According to RPBE, Cu_Al at the Σ3 (112)[1-10] STGB in CsCl-type NiAl (1 solute atom per 0.80 nm²) (remark: not checked against measurements) has an E_seg,min (from a substitutional site in bulk NiAl, negative if bound) of -0.31 eV.